DFT results

grain-boundary diffusion of O along the Σ11 (113)[1-10] symmetric tilt boundary of fcc Au; DFT (PBEsol) (remark: the same calculation in r2SCAN missed its lab check); E(substitutional O) − E(most stable O state there) 0.27 eV; energy penalty for interstitial occupancy by O relative to its most stable state there 0.00 eV
O diffusion along the Σ5 (001) twist grain boundary in bcc W; DFT (PBEsol) (remark: the same calculation in r2SCAN missed its lab check); E(substitutional O) − E(most stable O state there) 1.24 eV; energy penalty for interstitial occupancy by O relative to its most stable state there 0.00 eV
O diffusion along the coincidence interface of Mo(110) with Si-terminated 3C-SiC(111), surface cell ratio 6:5, misorientation 19.5°, ε1 = 2.3% and ε2 = 0.2% in SiC; RPBE (remark: the same calculation in r2SCAN missed its lab check; an idealized interface); E(substitutional O) − E(most stable O state there) 0.40 eV; energy penalty for interstitial occupancy by O relative to its most stable state there 0.00 eV